First-principles data

Calculations on K3Pd3As2 (R-3m) with r2SCAN+rVV10 yield a ρλ product along the least favorable axis of 40.8 ×10⁻¹⁶ Ω m².